Computed values

With DFT (PBEsol), we obtain for a neutral Ge interstitial in SnGe3C2 (P3m1) (24-atom cell, from the pure elements) a formation energy of 3.10 eV.

With PET-MAD-S 1.6 (machine-learned potential), we obtain for a neutral Ag vacancy in BaLa3Ag4 (P4/mmm) (32-atom cell, from the pure elements) a formation energy of 1.06 eV.

Calculations on a neutral Ni vacancy (site 1 of 5) in PtNi5GeSi5 (Pm) (24-atom cell, from the pure elements) with PET-OMat-S (machine-learned potential) yield a formation energy of 1.94 eV.

Calculations on a neutral vanadium vacancy defect (Va_V) (site 4 of 5) in triclinic V₅O₁₂ (P1) (O-rich case, periodic cell with 34 atoms) with hybrid DFT (HSE06) (remark: doubtful: the cell, or its vacuum, may be too small for this result) yield a formation energy of 4.39 eV.

Calculations on a neutral Sn vacancy defect (v_Sn) (14-fold site) in martensitic NbCo₂Sn (32-site supercell, all Δμ = 0 relative to the elemental phases) with DFT-LDA (remark: doubtful: it includes the strain energy of another functional's geometry) yield a formation energy of 3.00 eV.

Calculations on neutral Ti on the Cu site (Ti_Cu) in monoclinic Hf₂TiCu₄Si₄ (C2/m) (33-site supercell, all Δμ = 0 relative to the elemental phases) with DFT (r2SCAN) yield a formation energy of 0.66 eV.

Calculations on a neutral Fe vacancy defect (v_Fe) in monoclinic FePSe (P2₁/c) (48-site supercell, all Δμ = 0 relative to the elemental phases) with SevenNet-l3i5 (machine-learned potential) yield a formation energy of 2.14 eV.

Calculations on a neutral Se vacancy (site 3 of 3) in HgZn5Se3Te3 (P3m1) (36-atom cell, from the pure elements) with DFT (r2SCAN) yield a formation energy of 1.88 eV.

Calculations on a neutral Zr-on-In antisite in ZrIn2Ga (I4/mmm) (36-atom cell, from the pure elements) with MACE-MPA-0 (machine-learned potential) yield a formation energy of 0.35 eV.

With BLYP, we obtain for neutral interstitial H (Hᵢ) in monoclinic YWO₄ (C2/c) (24-site supercell, all Δμ = 0 relative to the elemental phases) (remark: doubtful: it includes the strain energy of another functional's geometry) a formation energy of 0.73 eV.

Calculations on a neutral N vacancy defect (v_N) (next to 3 Nb and 3 Ti) in hexagonal Ti₂Nb₃CN₄ (P-6m2) (40-site supercell, all Δμ = 0 relative to the elemental phases) with DFT (PBEsol) yield a formation energy of 3.57 eV.

Calculations on a neutral In vacancy defect (v_In) in tetragonal TiPt₆In (P4/mmm) (32-site supercell, all Δμ = 0 relative to the elemental phases) with DFT (PBEsol) yield a formation energy of 2.66 eV.

Calculations on a neutral Al-on-Ga antisite (next to 4 Sb) in Ga4AlAs2Sb3 (Cm) (30-atom cell, from the pure elements) with MACE-MPA-0 (machine-learned potential) yield a formation energy of -0.02 eV.

With DFT (PBEsol), we obtain for a neutral Si vacancy defect (v_Si) in tetragonal BaAuIn₂Si (I4mm) (25-site supercell, all Δμ = 0 relative to the elemental phases) (remark: doubtful) a formation energy of 1.26 eV.

Calculations on a neutral Te-on-Ti antisite in a sheet of GeTiTe3 (30-atom cell, from the pure elements) with r2SCAN+D3(BJ) (remark: doubtful: it includes the strain energy of another functional's geometry) yield a formation energy of 2.06 eV.

With DFT (r2SCAN), we obtain for neutral K on the Zr site (K_Zr) in monoclinic K₂PbZrSe₄ (P2/m) (32-site supercell, all Δμ = 0 relative to the elemental phases) a formation energy of 3.61 eV.

Calculations on a neutral Ti vacancy defect (v_Ti) in tetragonal Li₂BaTiO₄ (I-42m) (32-site supercell, all Δμ = 0 relative to the elemental phases) with DFT (PBEsol) yield a formation energy of 15.30 eV.

With DFT (r2SCAN), we obtain for a neutral Y vacancy in YCu3P2 (P-1) (24-atom cell, from the pure elements) (remark: doubtful: this method may have relaxed the cell to another structure than the given one) a formation energy of 4.45 eV.

Calculations on the neutral Se self-interstitial (Seᵢ) in trigonal CsKSeF₆ (P312) (27-site supercell, all Δμ = 0 relative to the elemental phases) with AM05 yield a formation energy of 2.92 eV.

With r2SCAN+D3(BJ)-ATM, we obtain for a neutral In-on-As antisite (site 3 of 5) in In4Ga4P3As5 (P3m1) (48-atom cell, from the pure elements) a formation energy of 2.41 eV.

Calculations on a neutral Ir vacancy defect (v_Ir) (site 2 of 2) in hexagonal BaIr (P6₃/mmc) (Ir-rich case, periodic cell with 32 atoms) with MACE-MPA-0 (machine-learned potential) yield a formation energy of 0.95 eV.

With r2SCAN+D3(BJ), we obtain for a neutral Sr vacancy defect (v_Sr) in tetragonal SrRh₂Sn₂ (P4/nmm) (30-site supercell, all Δμ = 0 relative to the elemental phases) a formation energy of 3.81 eV.

With DFT (PBEsol), we obtain for a neutral Al vacancy defect (v_Al) (site 1 of 8) in monoclinic Al₈PAs₅Sb₂ (Cm) (32-site supercell, all Δμ = 0 relative to the elemental phases) (remark: doubtful) a formation energy of 3.21 eV.

Calculations on a neutral O interstitial in Zr2SnPtSe8 (P3m1) (36-atom cell, from the pure elements) with DFT (PBEsol) (remark: doubtful: it includes the strain energy of another functional's geometry) yield a formation energy of -1.93 eV.

With rMS-RPBEl, we obtain for a neutral C interstitial in TaW4MoN6 (P-6m2) (48-atom cell, from the pure elements) (remark: doubtful: it includes the strain energy of another functional's geometry) a formation energy of 2.46 eV.

With PET-MAD-S 1.6 (machine-learned potential), we obtain for neutral Cu on the Cd site (Cu_Cd) (site 1 of 2) in monoclinic CuCd₂InSe₄ (Cm) (32-site supercell, all Δμ = 0 relative to the elemental phases) a formation energy of 1.18 eV.

Calculations on a neutral W vacancy defect (v_W) (next to 4 Ge and 6 Si) in tetragonal W₂Mo₂GeSi₇ (P4mm) (48-site supercell, all Δμ = 0 relative to the elemental phases) with DFT (PBEsol) yield a formation energy of 3.05 eV.

With hybrid DFT (HSE06), we obtain for neutral Ga on the N site (Ga_N) (1-fold site) in monoclinic Ga₅N₂P₂Sb (Cm) (30-site supercell, all Δμ = 0 relative to the elemental phases) (remark: doubtful: it includes the strain energy of another functional's geometry) a formation energy of 0.19 eV.

Calculations on neutral Sb on the In site (Sb_In) (next to 4 Au, 3 In and 3 Sn) in triclinic Au₄In₄Sn₃Sb (P1) (36-site supercell, all Δμ = 0 relative to the elemental phases) with hybrid DFT (HSE06) (remark: doubtful: it includes the strain energy of another functional's geometry) yield a formation energy of 0.62 eV.

Calculations on a neutral O vacancy (next to 2 In) in Ba2InO3Br (P4/nmm) (28-atom cell, from the pure elements) with hybrid DFT (HSE06) yield a formation energy of 4.00 eV.

Calculations on a neutral O vacancy (next to 3 Ti and 1 V) in Ti2VO5 (C2/c) (32-atom cell, from the pure elements) with DFT (r2SCAN) yield a formation energy of 5.78 eV.

With DFT (r2SCAN), we obtain for neutral Ti on the vanadium site (Ti_V) in rhombohedral TiVO₃ (R32) (40-site supercell, all Δμ = 0 relative to the elemental phases) a formation energy of -0.90 eV.